Within DD-PBE0 on HSE06 geometries, a phosphorus dopant on an aluminum site (P(Al)) in wurtzite aluminum nitride (P6_3mc) (charge +1, spin 1/2, about Cs symmetry, nucleus: Al with 4 N at 1.86 to 1.93 Å, 3.15 Å from the atom with the most spin, mean of 2 alike) (remark: this charge is never the stable one) is found to have a quadrupole coupling constant CQ(²⁷Al) of 5.43 MHz and a ∫(ρ↑ − ρ↓) dV over the atom's Voronoi cell of 0.015 electrons. Within DFT (r2SCAN), the (20-25) twin interface in WC-type TaN (remark: not checked against measurements) is found to have a GB energy of 2.211 J/m2 and an areal excess volume of 0.46 Å. Within r2SCAN+rVV10, the reaction Si-O + HF → Si-F + H-O of one molecule with one Si-O bond in porous organosilicate glass (SiCOH) with two methyl groups to three Si (modelled as Si27C18O45H54) (at one 1.63 Å bond picked for a low product, with the attacked Si bonded to 3 O and 1 C, and the leaving O to 2 Si at an angle of 138° to the bond) (remark: this method missed its lab check on reaction energies; the glass is a bond-switching model) is found to have a G(products) − G(reactants) at 25 °C with each gas at 1 bar of -0.17 eV, a G(products) − G(reactants) at 400 °C with each gas at 1 bar of 0.38 eV and a G(products) − G(reactants) at 900 °C with each gas at 1 bar of 1.08 eV. polar orthorhombic (Pca21) ZrO2 with Y on 6.25% of the cation sites and F on 3.12% of the anion sites (stress-free, one quasi-random Zr30Y2O62F2 cell, single domain, axis 1 the long one and 3 along the polarization as counted from fluorite) was studied in hybrid DFT (HSE06) (remark: not checked against measurements), where its C11 equals 338 GPa, its C22 equals 390 GPa, its C33 equals 385 GPa, its C23 equals 129 GPa, its C13 equals 97 GPa and its C12 equals 130 GPa. An In atom (bonded to 5 O; 3.88 Å from the defect) at an O vacancy (charge +2; the missing O was bonded to 2 In, 1 Ga and 1 Zn; nearest metals Zn at 2.1 Å, In at 2.5 Å, In at 2.5 Å, Ga at 2.7 Å and In at 3.5 Å) in amorphous mixed oxide of indium, gallium and zinc in the atomic proportions 3:1:1 was studied in LAK on r2SCAN geometries (remark: such values missed their lab check, which had only other elements; a learned potential made the glass; includes a lasting rearrangement of the glass), where its quadrupole coupling constant C_Q of ¹¹⁵In equals 256 MHz. The reaction BH2* → BH* + H* (decomposition of an adsorbed fragment; the group's H moves to a surface Ge atom that is two bonds from its site, and its B atom bonds to a surface Sn atom that is bonded to its site) at the two atoms of one dimer (Ge-BH2 and Sn-H) on otherwise bare Ge(001)-(2×1) (cell cross-section 2.56 nm² parallel to the surface) was studied in rev-vdW-DF2//r2SCAN+rVV10 (remark: r2SCAN+rVV10 missed its lab check on barriers; the surface rearranged as it relaxed), where its Ea equals 1.66 eV and its barrier for the reverse reaction equals 0.75 eV. the gas-phase reaction Ru(cyclo[CHCHCHCHN])(EtCp) + Si(NH2)4 → Ru(EtCp)(NH2) + Si(NH2)3(cyclo[NCHCHCHCH]) (second reactant: a molecular model of an amino group; surface modeled: silicon nitride) was studied in ωB97X-D3(BJ), where its R_Ru–N (reacting bond in reactant 1) equals 2.18 Å, its MBO of the reacting Ru–N bond in reactant 1 equals 0.42, its q_Hirshfeld(Ru) in the first reactant equals 0.31 e, its length of the silicon–nitrogen bond that reacts in the second reactant equals 1.72 Å, its Mayer's bond order for the reacting silicon-nitrogen bond in the second-listed reactant equals 1.18 and its Hirshfeld charge at the Si center of the second reactant equals 0.46 e. Si3H8* → SiH3SiH2* + SiH3* on Si-terminated tetragonal MoSi2(112) was studied in RPBE//rev-vdW-DF2, where its saddle-point energy with respect to the gaseous reactant equals 1.03 eV. the decomposition of Ta(N(CH3)2)5* to Ta(N(CH3)2)4* and N(CH3)2* on the aluminum-terminated (110) surface of Al3Ta was studied in harmonic transition-state theory on r2SCAN+rVV10//rev-vdW-DF2 (remark: the same calculation in rev-vdW-DF2 missed its lab check on barriers), where its log10 of the forward rate constant in s⁻¹ at 200 °C equals 5.4, its log10 of the forward rate constant in s⁻¹ at 300 °C equals 6.0, its log10 of the forward rate constant in s⁻¹ at 400 °C equals 6.4, its log10 of the reverse rate constant in s⁻¹ at 300 °C, per site at unit coverages equals -8.0 and its common logarithm of the reaction probability per molecule striking the surface from the gas at 300 °C equals -5.2. Within transition-state theory on r2SCAN+rVV10, the reaction O-H* + Ru(acac)3 → O-Ru(acac)2* + Hacac (Ru(acac)3 = tris(acetylacetonato)ruthenium) at a full inhibitor layer of (dimethylamino)trimethylsilane (bound by SiMe3(NMe2) + H* → SiC3H9* + C2H7N; 0.7 per nm²) on SiOCH model surface of methylated a-SiO2 (2.8 Si-CH3/nm², 1.4 OH/nm²) (at a gas pressure of 10 Pa, in a 1.45 nm² simulation cell) (remark: not checked against measurements; an unconfirmed saddle; crowded by its periodic images; one patch of a glass that a learned potential made; the slab may have a lower form; with estimated vibrations) is found to have an activation energy for reaction out of the adsorbed state from the Arrhenius equation at 250 °C of 1.70 eV, a log10 of the forward prefactor in s⁻¹ at 250 °C, with the adsorbed state as the initial state of 10.3 and a log k (base 10, k in s⁻¹) for the surface reaction from the adsorbed state at 250 °C of -6.1. free-electron attachment to vapor-phase CH2=CHCN with dissociation into CH2CCN and H⁻ (parent molecule: acrylonitrile) was studied in CCSD(T)//ωB97X-D3(BJ) (remark: not checked against measurements), where its thermodynamic threshold (T = 0 K) equals 3.81 eV. the aqueous cleavage of the Si-O bond of Si(OH)3-OHf(OH)3 (a cluster model of a silicate of Hf) by HF (3 further explicit waters, etchant at 1 mol/L, an alternative to the lowest path found, associative path) was studied in LC-ωPBE-D3(BJ)/SMD//B3LYP-D4 (remark: this method missed its lab check; the metal has fewer neighbors than in many solids, so may react far more easily than its film; the metal may hold too few waters; forms with a further bridge, which can be much lower, were left out), where its free energy of activation ΔG_act (25 °C, max. rise from reactants or any prior minimum) equals 68.5 kJ mol⁻¹. Within PBEsol ΔSCF on HSE06 geometries, an O atom (bonded to 2 Si at 1.62 to 1.63 Å with an angle of 145°; 3.5 Å from the defect's centre; 3.8 Å into the amorphous SiO2 from the interface at the Si face (0001) of 4H-SiC) at a Si dangling bond (backed by three O) (charge -1; 4.7 Å into the amorphous SiO2 from the interface at the Si face (0001) of 4H-SiC) in a stack of 4H-SiC/SiO2 heterostructure formed on the polar faces (remark: atoms' shifts narrowly missed their lab check; one small model of the interface) is found to have an O 1s chemical shift from the average binding energy in the bulk-like region of the amorphous SiO2 in the absence of the defect of -1.08 eV, an initial-state component of the O 1s binding-energy shift, referenced to the average peak position inside the pristine a-SiO2 of -0.93 eV and a final-state shift ΔEFS(O 1s) vs. the mean line inside a-SiO2 without the defect of -0.15 eV. A Ga atom (neighbours O at 1.82, 1.83 and 1.87 Å; H at 1.64 Å; nearest metal Ga at 3.11 Å; 1.64 Å from the defect) at an O vacancy holding two H (charge 0; as two H on metals; the missing O was bonded to 3 In and 1 Ga; nearest metals Ga at 1.9 Å, In at 2.3 Å, In at 2.4 Å, In at 2.8 Å and In at 3.6 Å) in low-density non-crystalline InGaZnO4 (mass density 5.53 g/cm³) was studied in HSE06 ΔSCF on r2SCAN geometries (remark: not checked against measurements; a learned potential made the glass; includes a lasting rearrangement of the glass), where its Ga 2p core-level shift (CLS) from the mean Ga binding energy in the pristine film equals -0.12 eV. gaseous GaCl(OMe)⁺ (singlet, cation of: chloro(methoxo)gallium) was studied in ωB97X-D3(BJ), where its ZPE equals 1.188 eV, its lowest harmonic vibrational frequency equals 88 cm-1 and its highest ν_harm equals 3204 cm-1. Within DFT (LDA), a (110) superlattice of rutile TiO2 and SnO2 (3 and 1 cation planes in turn, stress-free, space group P1, the ideal rutile cell's axes a ≤ b, single domain at 0 K and fixed strain) (remark: the same calculation in r2SCAN+rVV10 missed its lab check; the rutile cell can't hold a distortion that may lower it; the cell is polar, so this may be a frozen ferroelectric's response; undoped rutile TiO2 comes out much too soft) is found to have an orientationally averaged static dielectric constant of 220, an out-of-plane εs of 45.2, a static relative permittivity along the a axis of 58.0, a static dielectric constant along b of 56.6 and a zero-frequency relative permittivity for E ∥ c of 550. a t-Hf0.5Zr0.5O2 (101) slab in vacuum (P42/nmc, 5 cation layers) (indices defined for lattice constants 3.6, 3.6, 5.2 Å, hafnium and zirconium occupying alternate planes, double-sided adsorption with 2 H2O per side in a 45 Å² cell) was studied in r2SCAN+rVV10 (remark: not checked against measurements; it may have no barrier to the lower form; sensitive to the arrangement of H; only metastable), where its mean bond length of oxygen with 2 cation neighbours on the face of higher vacuum level E_vac equals 2.05 Å, its average Bader charge of O bonded to 2 cations at the surface with the higher vacuum level equals -1.31 e, its mean bond length of oxygen with 3 cation neighbours on the face of higher vacuum level E_vac equals 2.12 Å, its average Bader charge of O bonded to 3 cations at the surface with the higher vacuum level equals -1.32 e, its mean bond length of oxygen with 4 cation neighbours on the face of higher vacuum level E_vac equals 2.23 Å and its average Bader charge of O bonded to 4 cations at the surface with the higher vacuum level equals -1.35 e. Within HSE06 ΔSCF on r2SCAN+rVV10 geometries, a Cl atom (bonded to Si of the surface) of reacted SiMeCl3 (split into CH3Cl2Si (on Si) and Cl (on Si)) on bare Si(100) slab with p(2×2) dimer buckling (coverage = 0.85/nm2) (remark: not checked against measurements; other products may be lower) is found to have a core-level Cl 2p3/2 binding-energy shift (relative to Cl bonded to Si in gaseous SiMeCl3) of -2.24 eV. the isolated neutral Co–W diatomic system (most stable electronic state found within the spin-unrestricted approach) was studied in scalar-relativistic Hartree-Fock (remark: unlike r2SCAN's), where its net number of unpaired electrons at 0.4 Å equals 3, its net number of unpaired electrons at 0.5 Å equals 5, its net number of unpaired electrons at 0.7 Å equals 3, its net number of unpaired electrons at 1.1 Å equals 1, its net number of unpaired electrons at 1.2 Å equals 1 and its net number of unpaired electrons at 1.5 Å equals 1. The tantalum–vacancy pair moving on the aluminum sublattice in cubic aluminum (Fm-3m) (path: the lowest for long-range travel) was studied in DFT (PBEsol) (remark: this method missed its lab check), where its pressure derivative of the migration barrier, dE_m/dP equals 0.9 Å^3, its biaxial strain sensitivity of the activation energy for migration, (111) plane, tension positive, signed minimum over orientations equals -22 meV/%, its maximum ∂Em/∂ε_biax over orientations, (111) plane, tensile strain positive equals 11 meV/%, its minimum strain derivative of the migration barrier over orientations, uniaxial stress along [100] (tensile strain positive) equals -88 meV/% and its maximum strain derivative of the migration barrier over orientations, uniaxial stress along [100] (tensile strain positive) equals 42 meV/%. Within DFT (r2SCAN), a Zn atom (bonded to 4 O; 2.52 Å from the defect) at interstitial H (charge -1; as a hydroxyl; nearest metals Ga at 2.4 Å, Zn at 2.5 Å, Zn at 2.5 Å, Zn at 2.6 Å and Zn at 3.0 Å) in amorphous GaZnO_x (Ga/Zn = 1/2) (remark: not checked against measurements; a learned potential made the glass; it may ionize in a larger cell; metals trap two of the electrons, and in HSE06 such forms are almost never as stable as charge +1; without the cell's charged background, about 0.2 eV higher per unit of positive charge; with the core hole its sign may differ) is found to have an initial-state zinc 1s core-electron binding energy minus its mean value in the film without defects of 0.36 eV and an initial-state ΔBE(Zn 1s) vs. the same atom without the defect of 0.22 eV. Within BEEF-vdW on rescaled rev-vdW-DF2 geometries, substitutional F at the Ti site 1.8 Å below the Si-terminated C54-TiSi2(111) surface (unit cell with a < b < c, F leaves the site during geometry optimization) (remark: the same calculation in rev-vdW-DF2 missed its lab check on pure metals; the clean surface is partly reconstructed; metastable, as the impurity lies lower away from the site) is found to have a substitutional formation energy E_f (μ_F from gaseous HF minus 1/2 H2, μ_Ti from bulk solid Ti) of 2.82 eV and a segregation energy relative to the equivalent site 4.7 Å below the surface (negative if this site is favored) of -1.78 eV. H interstitial in 5:1:3 (In:Ga:Zn) amorphous In-Ga-Zn oxide (168-atom supercell, sample 4) was studied in HSE06 + transition-state theory with r2SCAN prefactors (remark: a learned potential made the glass; the activation energy is too high, to judge by measurements), where its log₁₀ Dq (cm² s⁻¹), q = +1, at 100 °C equals -19.8, its log₁₀ Dq (cm² s⁻¹), q = +1, at 200 °C equals -16.1, its log₁₀ Dq (cm² s⁻¹), q = +1, at 300 °C equals -13.7 and its log₁₀ Dq (cm² s⁻¹), q = +1, at 400 °C equals -11.9. Within r2SCAN+rVV10, a surface Ge atom (bonded to H and 3 Ge; 1.6 Å below the surface's top heavy atom; one of 4 alike) of Ge(100)-2×1 surface saturated with H–Ge–Ge–OH dimers, all oriented the same way within a row is found to have a bond distance R(Ge–H) of 1.54 Å, a smallest bonded Ge–Ge distance of 2.44 Å and a max. Ge-Ge bond distance of 2.51 Å.